When a surface Cu atom (bonded to 9 Cu, and to C of the adsorbate; 0.1 Å above the adsorbate-free surface's top heavy atom; one of 3 alike) beside intact adsorbed CH2 on bare Cu(111) surface (coverage = 1.14/nm2) is calculated with PBEsol ΔSCF on r2SCAN+rVV10 geometries, the Cu 2p3/2 core-level binding energy (CLBE, Fermi-level reference, aligned to one measured peak) is 932.74 eV and the Cu 2p3/2 binding energy shift relative to the substrate peak is -0.07 eV.

When a surface Cu atom (bonded to O; 2.8 Å below the adsorbate-free surface's top heavy atom) beside the adsorbed product of the step HfCl4 → HfCl3* + Cl* on clean (111) surface of Cu2O (coverage = 0.81/nm2) is calculated with r2SCAN ΔSCF on r2SCAN+rVV10 geometries (remark: its lab check passed, but had no case like this; another termination may be more stable; the surface is metastable, as it has a lower form; its calibration, in a metal, may not carry over; the product may have lower forms; less sure, as electrons probably drifted into a level that the hole pulls down; less sure for a transition metal in a compound), the Cu 2p3/2 core-level binding energy (CLBE, from the surface's pre-adsorption vacuum level, aligned to one measured peak) is 937.40 eV.